Simulation summary

Task: estimate the r²SCAN result for ScPt5Ge in P4/mmm.
Answer: density of states within about 0.4 eV of the Fermi level 0.357 states/eV per atom